First-principles data

1. MgGeO<sub>3</sub> ilmenite, uniaxially strained by -1% along [0001]: r2SCAN elastic strain energy 0.880 meV atom⁻¹, uniaxial stress (tension positive) -2.893 GPa
2. Ga<sub>3</sub>AlPN<sub>3</sub> (Pm), uniaxially strained by +0.8% along [100]: SevenNet-0 (machine-learned potential) elastic strain energy 0.386 meV atom⁻¹, uniaxial stress (tension positive) 1.165 GPa
3. Al<sub>3</sub>PAs<sub>2</sub> (P3m1), biaxially strained by +1.6% in the (0001) plane: LDA elastic strain energy 5.840 meV atom⁻¹, average of the two in-plane principal stresses (tension taken as positive) 2.660 GPa
4. cinnabar (HgS), +1.6% (11-20) biaxial strain, out-of-plane dimension fixed: PBEsol+D3 elastic strain energy 5.263 meV atom⁻¹, average of the two in-plane principal stresses (tension taken as positive) 2.471 GPa
5. Ir<sub>2</sub>RhAl<sub>3</sub> (Cmmm), biaxially strained by +1% in the (001) plane: MACE-MPA-0 (machine-learned potential) elastic strain energy 2.864 meV atom⁻¹, average of the two in-plane principal stresses (tension taken as positive) 3.368 GPa
6. Bi<sub>2</sub>S<sub>2</sub>Te (C2/m), uniaxially strained by +0.75% along [100]: rev-vdW-DF2 elastic strain energy 0.269 meV atom⁻¹, uniaxial stress (tension positive) 0.398 GPa
7. IrRhZnGa (F-43m), biaxially strained by -1.5% in the (110) plane: MACE-MPA-0 (machine-learned potential) elastic strain energy 7.073 meV atom⁻¹, average of the two in-plane principal stresses (tension taken as positive) -5.673 GPa
8. chalcopyrite CuBSe2 (I-42d), +3% uniaxial strain along [110]: PET-MAD-S 1.6 (machine-learned potential) elastic strain energy 5.842 meV atom⁻¹, uniaxial stress (tension positive) 3.608 GPa
9. Ca<sub>2</sub>SSe (R-3m), biaxially strained by -1.5% in the (0001) plane: rSCAN elastic strain energy 4.136 meV atom⁻¹, average of the two in-plane principal stresses (tension taken as positive) -1.747 GPa
10. wurtzite ZnTe (P6<sub>3</sub>mc), uniaxially strained by +0.75% along [11-20]: Stillinger-Weber (force field) elastic strain energy 0.279 meV atom⁻¹, uniaxial stress (tension positive) 0.429 GPa
11. Rb<sub>4</sub>SeTe (R-3m), -3.6% (11-20) biaxial strain, out-of-plane dimension fixed: PET-OMat-S+D3(BJ) (machine-learned potential) elastic strain energy 12.79 meV atom⁻¹, average of the two in-plane principal stresses (tension taken as positive) -1.325 GPa
12. Mg<sub>5</sub>Se<sub>2</sub>Te<sub>3</sub> (I-4m2), uniaxially strained by +0.8% along [001]: PBEsol elastic strain energy 0.108 meV atom⁻¹, uniaxial stress (tension positive) 0.145 GPa